First-principles data

crystal & symmetry & case & functional & result \\
\hline
Zr₂MoC₂ & P6̄m2 & - & WC & D(E) averaged from about 0.2 eV below to about 0.2 eV above EF 0.388 states/eV per atom \\
Ca₃Hg & Cmcm & - & GGA-PBEsol & D(E) averaged from about 0.2 eV below to about 0.2 eV above EF 1.099 states/eV per atom \\
ScPt₅In₂ & I4/mmm & +1.5% biaxial (001) strain at constant perpendicular cell length & GGA-PBEsol & D(E) averaged from about 0.2 eV below to about 0.2 eV above EF 0.287 states/eV per atom; strain energy Es 8.887 meV per atom; avg. in-plane stress (+ = tension) 5.664 GPa \\
PtAg₆ & I4/mmm & keeping the NiAg₆ lattice & HISS & D(E) averaged from about 0.2 eV below to about 0.2 eV above EF 0.221 states/eV per atom \\
CaTaO₂ & C2/m & - & OFR2 & D(E) averaged from about 0.2 eV below to about 0.2 eV above EF 0.244 states/eV per atom; average Fermi velocity 6.565 10⁵ m/s \\
Cu₃Al & P6₃/mmc & -2.25% biaxial (101̄0) strain at constant perpendicular cell length & GGA-PBEsol & D(E) averaged from about 0.2 eV below to about 0.2 eV above EF 0.302 states/eV per atom; strain energy Es 14.28 meV per atom; avg. in-plane stress (+ = tension) -8.708 GPa \\
Cr & P6₃/mmc & - & GGA-PBEsol & D(E) averaged from about 0.2 eV below to about 0.2 eV above EF 1.565 states/eV per atom; average Fermi velocity 2.592 10⁵ m/s \\
RePd₅ & Cmmm & under biaxial strain of +2.4% in the (001) plane & optPBE-vdW & D(E) averaged from about 0.2 eV below to about 0.2 eV above EF 1.003 states/eV per atom; strain energy Es 12.54 meV per atom; avg. in-plane stress (+ = tension) 5.132 GPa \\
2Ha-TaSe₂ & - & under uniaxial strain of -1.2% in the [11̄00] direction & r²SCAN & D(E) averaged from about 0.2 eV below to about 0.2 eV above EF 0.774 states/eV per atom \\
Zr₂FeN & P6₃/mmc & - & r²SCAN & D(E) averaged from about 0.2 eV below to about 0.2 eV above EF 0.446 states/eV per atom; electron spin polarization in an energy window around EF 10.76 %; largest atomic spin magnetic moment 2.306 μ_B \\
Mg₃Ag₂P₂S & P4/mmm & - & LAK & D(E) averaged from about 0.2 eV below to about 0.2 eV above EF 0.328 states/eV per atom \\
Sc₄RhAu₂Ga & R3̄m & - & vdW-DF3-opt2 & D(E) averaged from about 0.2 eV below to about 0.2 eV above EF 0.672 states/eV per atom \\